Compound & Space group & Case & Method & Remark & Result & experiment \\
\hline
Co6ZnGeC2 & P4/mmm & - & PBEsol & - & electronic DOS in a window of about ±0.2 eV centered on the Fermi energy 0.591 states/eV per atom & - \\
Pt$_3$Fe & Pm$\bar{3}$m & constrained to the Ni$_3$Fe lattice & PBEsol & - & electronic DOS in a window of about ±0.2 eV centered on the Fermi energy 1.101 states/eV per atom; highest spin magnetic moment among all atomic sites 2.403 Bohr magnetons & unstrained Pt3Fe (Cu3Au type, Pm-3m): ordered moment = 3.3 μB (for Fe, 0 K, saturation moment) \\
Nb3Au & Pm-3n & on the lattice of Nb3Rh & PBEsol & - & electronic DOS in a window of about ±0.2 eV centered on the Fermi energy 1.361 states/eV per atom & - \\
WNbCN & I$\bar{4}$m2 & - & PBEsol & - & electronic DOS in a window of about ±0.2 eV centered on the Fermi energy 0.503 states/eV per atom & - \\
ordered CdSe$_{0.5}$Te$_{0.5}$ & R$\bar{3}$m & - & LDA & - & electronic DOS in a window of about ±0.2 eV centered on the Fermi energy 0.348 states/eV per atom; mean Fermi speed 4.892 10⁵ m/s & - \\
IrPtO$_4$ & P$\bar{3}$m1 & +1.6% biaxial strain parallel to (0001), zero out-of-plane strain & WC & - & electronic DOS in a window of about ±0.2 eV centered on the Fermi energy 0.461 states/eV per atom & - \\
Ti$_3$AlGe & Pm$\bar{3}$m & - & WC & - & electronic DOS in a window of about ±0.2 eV centered on the Fermi energy 0.937 states/eV per atom & - \\
Pt2LiZn & P4/mmm & - & PBEsol & - & electronic DOS in a window of about ±0.2 eV centered on the Fermi energy 0.249 states/eV per atom; mean Fermi speed 7.994 10⁵ m/s & - \\
Sb & Pm$\bar{3}$m & - & RPBE+D3 & doubtful & electronic DOS in a window of about ±0.2 eV centered on the Fermi energy 0.486 states/eV per atom & - \\
InYAs2N4 & Pmm2 & on the lattice of InYAl2N4 & AM05 & doubtful & electronic DOS in a window of about ±0.2 eV centered on the Fermi energy 0.164 states/eV per atom & - \\
WCS & C2/m & - & rev-vdW-DF2 & - & electronic DOS in a window of about ±0.2 eV centered on the Fermi energy 0.406 states/eV per atom & - \\
LuS & Fm$\bar{3}$m & constrained to the YS lattice & PBE & - & electronic DOS in a window of about ±0.2 eV centered on the Fermi energy 0.474 states/eV per atom; mean Fermi speed 8.300 10⁵ m/s; Voigt–Reuss–Hill shear modulus 27.96 GPa; E$_{Hill}$ 74.24 GPa; elastic modulus C$_{11}$ 177.7 GPa; elastic modulus C$_{12}$ 18.89 GPa & - \\
TiCuSb & P63/mmc & on the lattice of TiCuBi & vdW-DF & - & electronic DOS in a window of about ±0.2 eV centered on the Fermi energy 0.808 states/eV per atom; degree of spin polarisation around E$_F$ 20.38 %; highest spin magnetic moment among all atomic sites 0.914 Bohr magnetons & - \\
SiSn & P-3m1 & - & revPBE & - & electronic DOS in a window of about ±0.2 eV centered on the Fermi energy 0.297 states/eV per atom & - \\
TiNb2CN2 & I4mm & -0.8% uniaxial strain along [001] & PBE & - & electronic DOS in a window of about ±0.2 eV centered on the Fermi energy 0.410 states/eV per atom; strain energy 1.246 meV atom⁻¹; uniaxial normal stress (compression negative) -4.655 GPa & - \\
Pt$_2$PdNiSi$_4$ & Pm & biaxially strained by +2% in the (100) plane & r2SCAN & - & electronic DOS in a window of about ±0.2 eV centered on the Fermi energy 0.287 states/eV per atom & - \\
Au$_2$In$_3$Sn & R3m & - & PBE & - & electronic DOS in a window of about ±0.2 eV centered on the Fermi energy 0.357 states/eV per atom & - \\
Zintl phase NaTl & - & - & PBEsol & - & electronic DOS in a window of about ±0.2 eV centered on the Fermi energy 0.345 states/eV per atom; mean Fermi speed 7.022 10⁵ m/s & - \\
TaVCN & R3m & - & AM05 & - & electronic DOS in a window of about ±0.2 eV centered on the Fermi energy 0.426 states/eV per atom; mean Fermi speed 4.684 10⁵ m/s & - \\
B2 NiSi & - & - & WC & - & electronic DOS in a window of about ±0.2 eV centered on the Fermi energy 0.283 states/eV per atom & - \\
fcc Fe & - & - & r2SCAN+rVV10 & not the ground state & electronic DOS in a window of about ±0.2 eV centered on the Fermi energy 0.805 states/eV per atom; mean Fermi speed 4.359 10⁵ m/s; degree of spin polarisation around E$_F$ -68.16 %; highest spin magnetic moment among all atomic sites 2.846 Bohr magnetons & ordered moment = 0.7 μB (fcc, for Fe, metastable fcc phase) \\
Co$_2$NiSi$_6$ & I4/mmm & - & optB88-vdW & - & electronic DOS in a window of about ±0.2 eV centered on the Fermi energy 0.272 states/eV per atom & - \\
AlPTe$_4$ & I222 & - & r2SCAN+D3(BJ) & doubtful & electronic DOS in a window of about ±0.2 eV centered on the Fermi energy 0.230 states/eV per atom & - \\
ordered Sn$_{0.625}$Si$_{0.375}$ & P3m1 & - & PBEsol & - & electronic DOS in a window of about ±0.2 eV centered on the Fermi energy 0.180 states/eV per atom & - \\
Mn2Rh3Ni3 & P-4m2 & - & PBEsol & - & electronic DOS in a window of about ±0.2 eV centered on the Fermi energy 1.319 states/eV per atom; degree of spin polarisation around E$_F$ 38.25 %; highest spin magnetic moment among all atomic sites 3.045 Bohr magnetons & - \\
Co3PtSi4 & R3 & - & r2SCAN & - & electronic DOS in a window of about ±0.2 eV centered on the Fermi energy 0.426 states/eV per atom & - \\
MnFe$_3$ & R$\bar{3}$m & - & AM05 & - & electronic DOS in a window of about ±0.2 eV centered on the Fermi energy 1.207 states/eV per atom; mean Fermi speed 2.606 10⁵ m/s; degree of spin polarisation around E$_F$ 51.97 %; highest spin magnetic moment among all atomic sites 2.054 Bohr magnetons & - \\
Pt$_3$Fe$_2$Ni$_5$ & P4/mmm & constrained to the Mn$_3$Fe$_2$Ni$_5$ lattice & PBE & - & electronic DOS in a window of about ±0.2 eV centered on the Fermi energy 1.099 states/eV per atom; degree of spin polarisation around E$_F$ -26.52 %; highest spin magnetic moment among all atomic sites 2.810 Bohr magnetons & - \\
Mo$_5$Ag & P2/m & +1% axial strain in the [001] direction & PBE & - & electronic DOS in a window of about ±0.2 eV centered on the Fermi energy 0.663 states/eV per atom; strain energy 0.754 meV atom⁻¹; uniaxial normal stress (compression negative) 1.454 GPa & - \\
PbP & P4/mmm & - & r2SCAN+D3(BJ) & - & electronic DOS in a window of about ±0.2 eV centered on the Fermi energy 0.501 states/eV per atom & - \\
GeIn$_2$Te$_4$ & - & nanosheet, under an in-plane biaxial strain of -1.5% & PBEsol & - & electronic DOS in a window of about ±0.2 eV centered on the Fermi energy 0.238 states/eV per atom; strain energy 3.540 meV atom⁻¹; average in-plane stress (tensile positive) -1.802 N/m & - \\
TaAl2 & P6222 & at 4 GPa & r2SCAN & - & electronic DOS in a window of about ±0.2 eV centered on the Fermi energy 0.593 states/eV per atom & - \\